Task: estimate the HSE06 result for Li3InMn4Sn4 (space group I4mm).
Answer: net spin moment 1.41 μB per atom

Q: What does PBEsol give for Fe5Li (space group P4/mmm) (remark: doubtful)?
A: The net spin moment is 1.16 μB per atom.

Q: What does HSE03 give for PtFe₂Ni (space group R3̄m, No. 166)?
A: The net spin moment is 1.95 μB per atom.

In the lab, Mn3ZnC (Pm-3m) shows a saturation moment per atom of 0.6 μB (perovskite).
Task: estimate the LDA (VWN) result for Mn₃ZnC (space group Pm3̄m, No. 221).
Answer: net spin moment 1.41 μB per atom

Task: estimate the r2SCAN result for ZrCo₄Sn (space group F4̄3m, No. 216).
Answer: net spin moment 1.01 μB per atom

Q: What does HSE06 give for CoCu₂In₂ (space group P3m1, No. 156) (external pressure of 4 GPa) (remark: doubtful)?
A: The net spin moment is 0.36 μB per atom.

Task: estimate the TASK result for WCu5 (space group R32).
Answer: net spin moment 0.23 μB per atom

Task: estimate the r2SCAN result for CaLaCoGa (space group F4̄3m, No. 216) (remark: not the ground state).
Answer: net spin moment 0.32 μB per atom

Q: What does HSE06 give for CrMnCoSi (space group F-43m) (remark: doubtful)?
A: The net spin moment is 0.50 μB per atom.

Q: What does PBEsol give for Pt₃Ni₂Ag (space group P4/mmm, No. 123)?
A: The net spin moment is 0.37 μB per atom.

Task: estimate the PBEsol result for MnSnF₆ (space group P1̄, No. 2).
Answer: net spin moment 0.00 μB per atom

Q: What does r2SCAN give for Au₂CrO₂ (space group P3̄m1, No. 164) ((0001)-plane biaxial strain: -1%) (remark: doubtful: the k-mesh, or the interpolation on it, may be too coarse)?
A: The net spin moment is 0.54 μB per atom.

Q: What does optB88-vdW give for L12 Pt₃Ni (space group Pm3̄m, No. 221) (remark: doubtful)?
A: The net spin moment is 0.31 μB per atom.

Q: What does PBEsol+SOC give for Mn₃Pt₂ (space group P4/mmm, No. 123) (remark: not the ground state; doubtful)?
A: The net spin moment is 1.77 μB per atom.

Q: What does MVS give for LiFe2IO6 (space group R3)?
A: The net spin moment is 0.00 μB per atom.

Task: estimate the SOGGA result for xenotime-type GdAsO₄.
Answer: net spin moment 1.17 μB per atom